Simulation summary

DFT (r2SCAN) run on Au2 Pt1 Rh1 (P4mm) finished: incompressibility = 192 GPa
DFT (r2SCAN) run on B1 Co1 Pd1 (Fdd2) finished: average volume per atom = 11 Å³/atom
DFT (r2SCAN) run on Ta3Nb3Ru2 (Immm) finished: ε2 at 0.5 eV excluding the intraband (Drude) term = 76, ε2 at 0.75 eV excluding the intraband (Drude) term = 66, ε2 at 1 eV excluding the intraband (Drude) term = 51, ε2 at 1.25 eV excluding the intraband (Drude) term = 42, ε2 at 1.5 eV excluding the intraband (Drude) term = 37, ε2 at 2 eV excluding the intraband (Drude) term = 25
DFT (r2SCAN) run on ordered AgBiSe0.5S1.5 (Imm2) finished: mean net atomic charge of Ag from Bader analysis = 0.45 e, mean net atomic charge of Bi from Bader analysis = 1.32 e, mean net atomic charge of Se from Bader analysis = -0.78 e, mean net atomic charge of S from Bader analysis = -0.92 e
DFT (r2SCAN) run on Ca1 Ce1 N2 (I4_1/amd) finished: zz component of the Ca electric-field-gradient tensor in its principal axis system = 3.47 ×10²¹ V/m², (Vxx − Vyy)/Vzz at the Ca site = 0.00, magnitude of CQ(Ca) = 3.42 MHz, highest pure quadrupole resonance frequency of calcium = 0.733 MHz, zz component of the Ce electric-field-gradient tensor in its principal axis system = -12.9 ×10²¹ V/m², (Vxx − Vyy)/Vzz at the Ce site = 0.00
DFT (r2SCAN) run on Mg2InSi (P21/m) finished: ρλ figure of merit along the worst transport axis = 21.4 ×10⁻¹⁶ Ω m²
hybrid DFT (HSE06) run on Ag2 F8 Hf1 Na1 (P2/m) finished: calculated band gap = 1.2 eV
r2SCAN+U run on tetragonal Na2CoP2O7 finished: effective mass of holes in the a–b plane = 6.7 m_e